Simulation summary

r2SCAN+D3(BJ) run on CO2 (R-3c) (remark: doubtful) finished: orientationally averaged effective hole mass (harmonic average) = 4.600 m0
mBJ run on NaBiPb2O6 (P4mm) (remark: doubtful) finished: orientationally averaged effective hole mass (harmonic average) = 1.855 m0
PBEsol run on huanzalaite (MgO4W), [010] axis strained uniaxially by -1.5% (remark: doubtful) finished: orientationally averaged effective hole mass (harmonic average) = 3.052 m0
r2SCAN run on CdLi4N2 (C2/m), (0001) in-plane biaxial strain of -2.4% finished: orientationally averaged effective hole mass (harmonic average) = 1.204 m0, median of the energy distribution of optical transitions = 3.838 eV, strain energy per atom = 7.704 meV/atom, mean in-plane stress (negative in compression) = -4.271 GPa
mBEEF run on Sr2ZnH6 (P-3m1) finished: orientationally averaged effective hole mass (harmonic average) = 0.455 m0
LDA run on ordered Na0.8Cs0.2H (R-3m) finished: orientationally averaged effective hole mass (harmonic average) = 1.288 m0
vdW-DF-C09 run on C6H9AlF3NO (P2_1/c) (remark: doubtful) finished: orientationally averaged effective hole mass (harmonic average) = 2.664 m0
N12 run on HfS3 (Cmcm) finished: orientationally averaged effective hole mass (harmonic average) = 0.861 m0
AM05 run on Ga2S4Zn (Fd-3m) finished: orientationally averaged effective hole mass (harmonic average) = 0.679 m0
WC run on Mg2HfGeO6 (R3) (remark: doubtful) finished: orientationally averaged effective hole mass (harmonic average) = 1.669 m0
PBEsol run on beta-N4Si3, ε = -2.4% along [0001], all other strain components zero finished: orientationally averaged effective hole mass (harmonic average) = 1.101 m0, strain energy per atom = 10.96 meV/atom, σ_uniaxial (tensile > 0) = -13.86 GPa
rVV10 run on Kr (P6_3/mmc) finished: orientationally averaged effective hole mass (harmonic average) = 1.762 m0
r2SCAN run on monoclinic Ga2S3, [001]–[010] shear strain: +1.12% (remark: doubtful) finished: orientationally averaged effective hole mass (harmonic average) = 0.882 m0
PBEsol+D3(BJ) run on ordered Sn0.5Si0.5O2 (P4_122) (remark: doubtful) finished: orientationally averaged effective hole mass (harmonic average) = 2.622 m0
r2SCAN+D3(BJ)-ATM run on C2H6S2 (P2_12_12_1), [100]–[010] shear strain: +1.5% finished: orientationally averaged effective hole mass (harmonic average) = 3.667 m0
r2SCAN run on spinel CdAl2O4 (Fd-3m), at 4 GPa (remark: doubtful) finished: orientationally averaged effective hole mass (harmonic average) = 0.787 m0